Simulation summary

DFT-r2SCAN gives Ti7Ta5Pd16 (P4/mmm) a bulk modulus of 185 GPa.
DFT-r2SCAN gives LiBiO3 (Pnna) a formation energy of -1.33 eV/atom.
r2SCAN+rVV10 gives LiZnGeVN4 (I-4) a bulk modulus of 149 GPa.
DFT (LDA) predicts that BaLuYSn2Se (Pmmn) has a formation energy of -1.17 eV/atom.
DFT-HSE06 predicts that pseudobrookite magnesium dititanate has a computed band gap of 4.48 eV. Experimentally, it has a band gap of 3.6 eV (298 K).
DD-RSH-CAM, as a correction to r2SCAN gives the (010) surface of Cs2SnF4 (Pnma) an ionisation energy by DD-RSH-CAM of 5.94 eV and an electron affinity by DD-RSH-CAM of 1.21 eV.
DFT-r2SCAN predicts that RbY3F10 (Fm-3m) has a computed least direct gap of 7.77 eV.
DFT-r2SCAN gives CaPt6Hg3B2 (P6/mmm) (face: (0 0 1)) a mean surface energy of the equilibrium shape of 1.17 J/m², a flatness of the equilibrium shape of 1.08, an elongation of the equilibrium shape of 1, a sphericity of the equilibrium shape of 0.97, a formation energy of a 5 nm particle of -0.337 eV per atom and a share of the equilibrium shape on {0001} of 18 %.
DFT-r2SCAN gives RhPt6Ge (Amm2) a formation energy of -0.16 eV/atom.
r2SCAN+rVV10 predicts that the V_{Se} (q = 0) defect in Y3InSe5 (P21/m) has a change of the net moment by a vacancy of 0.00 μB.
DFT-r2SCAN predicts that the (211) facet of Ca4Rh7As6 (Im-3m) has a work function of 3.56 eV.
DFT-r2SCAN gives the (0001) facet of Cu3HfTa3O12 (R3c) a surface energy of 1.15 J/m2.